Crystal  Case  Method  Remark  C_Q (e²qQ/h) of ⁶⁷Zn [MHz]
amorphous InGaZnO4  Zn atom (bonded to 5 O; 2.56 Å from the defect) at interstitial H (charge +1; as a hydroxyl; nearest metals Zn at 2.3 Å, In at 2.5 Å, Zn at 2.6 Å, Ga at 2.6 Å and Zn at 2.8 Å)  HSE06 on r2SCAN geometries  such values missed their lab check; a learned potential made the glass  -13.2